Computed values

[ωB97X-D3(BJ)] gaseous PH(SiH3), name: hydrido(silyl)phosphorus: Hirshfeld charge on P = -0.03 e, Hirshfeld charge of the lone H atom attached to the central P atom = 0.00 e, Hirshfeld group charge q(silyl) = 0.03 e, P Hirshfeld spin population = 0.86, Hirshfeld atomic spin population of the lone hydrogen atom on the central phosphorus = 0.03, Hirshfeld spin population of the silyl group = 0.11
[ωB97X-D3(BJ)] gaseous PCl, name: phosphorus monochloride: Hirshfeld charge on P = 0.07 e, Hirshfeld charge on Cl = -0.07 e, P Hirshfeld spin population = 1.73, Cl Hirshfeld spin population = 0.27
[ωB97X-D3(BJ)] gaseous PCl2(NEt2), name: dichloro(diethylamino)phosphine: Hirshfeld charge on P = 0.22 e, algebraically smallest Hirshfeld charge of an individual chlorine atom = -0.14 e, most positive Hirshfeld charge on a single Cl atom = -0.11 e, Hirshfeld fragment charge q(NEt2) = 0.03 e
[ωB97X-D3(BJ)] gaseous PHBr⁺, singlet, cation of: bromohydridophosphorus: Hirshfeld charge on P = 0.59 e, Hirshfeld charge on H = 0.07 e, Hirshfeld charge on Br = 0.34 e
[ωB97X-D3(BJ)] gaseous PH(tBu), name: (tert-butyl)hydridophosphorus: Hirshfeld charge on P = 0.04 e, Hirshfeld charge of the lone H atom attached to the central P atom = -0.02 e, tBu group charge (Hirshfeld) = -0.02 e, P Hirshfeld spin population = 0.86, Hirshfeld atomic spin population of the lone hydrogen atom on the central phosphorus = 0.03, Hirshfeld spin population on the tert-butyl ligand = 0.10
[ωB97X-D3(BJ)] gaseous PH(OH), name: hydrido(hydroxo)phosphorus: Hirshfeld charge on P = 0.08 e, Hirshfeld charge of the lone H atom attached to the central P atom = -0.01 e, OH group charge (Hirshfeld) = -0.07 e, P Hirshfeld spin population = 0.82, Hirshfeld atomic spin population of the lone hydrogen atom on the central phosphorus = 0.03, Hirshfeld fragment spin population ρ_spin of the hydroxo ligand = 0.14
[ωB97X-D3(BJ)] gaseous POCl2⁺, singlet, cation of: dichlorooxophosphorus: Hirshfeld charge on P = 0.66 e, Hirshfeld charge on O = -0.18 e, charge on each chlorine atom by Hirshfeld partitioning = 0.26 e
[ωB97X-D3(BJ)] gaseous P(SiH3)3⁻, doublet, anion of: tris(silyl)phosphine (remark: the ion is at best metastable): Hirshfeld charge on P = -0.32 e, least positive Hirshfeld charge on one silyl ligand = -0.38 e, most positive Hirshfeld charge on one silyl ligand = -0.16 e, P Hirshfeld spin population = 0.28, lowest Hirshfeld spin population on one silyl ligand = 0.07, highest Hirshfeld spin population on one silyl ligand = 0.58
[ωB97X-D3(BJ)] gaseous PO(OMe)2⁺, singlet, cation of: dimethoxooxophosphorus: Hirshfeld charge on P = 0.79 e, Hirshfeld charge of the lone O atom attached to the central P atom = -0.24 e, stockholder (Hirshfeld) charge per MeO ligand = 0.23 e
[ωB97X-D3(BJ)] gaseous PH2(OH), name: hydroxyphosphine: Hirshfeld charge on P = 0.12 e, net Hirshfeld charge on each monatomic H ligand of the central P = -0.01 e, OH group charge (Hirshfeld) = -0.10 e
[ωB97X-D3(BJ)] gaseous P(OMe)⁻, doublet, anion of: methoxophosphorus: Hirshfeld charge on P = -0.65 e, q_Hirshfeld(OMe) = -0.35 e, P Hirshfeld spin population = 0.87, sum of Hirshfeld atomic spin populations over the methoxo ligand = 0.13
[ωB97X-D3(BJ)] gaseous PCl2(OtBu)⁺, doublet, cation of: (tert-butoxy)dichlorophosphine: Hirshfeld charge on P = 0.48 e, algebraically smallest Hirshfeld charge of an individual chlorine atom = 0.12 e, most positive Hirshfeld charge on a single Cl atom = 0.14 e, sum of Hirshfeld atomic charges over the tert-butoxido ligand = 0.27 e, P Hirshfeld spin population = 0.54, lowest integrated spin density on a single Cl atom (Hirshfeld partitioning) = 0.14
[ωB97X-D3(BJ)] gaseous PH2(NMe2)⁺, doublet, cation of: (dimethylamino)phosphine: Hirshfeld charge on P = 0.40 e, net Hirshfeld charge on each monatomic H ligand of the central P = 0.07 e, Hirshfeld (stockholder) charge on the dimethylamido moiety = 0.46 e, P Hirshfeld spin population = 0.35, unpaired spin population on each terminal H of the central P from Hirshfeld analysis = 0.04, Hirshfeld spin population of the NMe2 group = 0.56
[ωB97X-D3(BJ)] gaseous PS2⁻, singlet, anion of: phosphorus disulfide: Hirshfeld charge on P = -0.07 e, charge on each sulfur atom by Hirshfeld partitioning = -0.47 e
[ωB97X-D3(BJ)] gaseous PH3⁺, doublet, cation of: phosphine: Hirshfeld charge on P = 0.63 e, charge on each hydrogen atom by Hirshfeld partitioning = 0.12 e, P Hirshfeld spin population = 0.89, integrated spin density on each H atom (Hirshfeld partitioning) = 0.04
[ωB97X-D3(BJ)] gaseous PN⁻, doublet, anion of: phosphorus mononitride: Hirshfeld charge on P = -0.44 e, Hirshfeld charge on N = -0.56 e, P Hirshfeld spin population = 0.58, N Hirshfeld spin population = 0.42